AgZnIn2 [R-3m] / TM (remark: doubtful) / mean Fermi velocity: 9.350 10⁵ m/s
Fe5Co4Si3 [Imm2] / HISS / theoretical band gap: 0.00 eV
V3Zn [Pm-3m, No. 221] / LAK / net magnetic moment: 0.46 μB/atom
LaYO3 [R-3] / DFT-PBEsol / volume: 15.7 Å³/atom
MoPt4Ni3 [I4/mmm, No. 139], at 3 GPa / PET-OMat-S (machine-learned potential) / volume: 13.7 Å³/atom
ScGaGe [Cmcm, No. 63] / PET-MAD-S 1.6 (machine-learned potential) / shear modulus (Hill average): 43.07 GPa / Young's modulus (Hill average): 110.3 GPa / Poisson's ratio (Hill average): 0.280 / longitudinal speed of sound in a polycrystal: 4.973 km/s / transverse speed of sound in a polycrystal: 2.747 km/s / elastic Debye temperature: 346.7 K
Ag9Cu [P4/m], -3% biaxial strain in the (100) plane / EAM (force field) / volume: 16.4 Å³/atom
Au4AgSb [C2/m] / DFT (LDA) / density of states within about 0.2 eV of the Fermi level: 0.307 states/eV per atom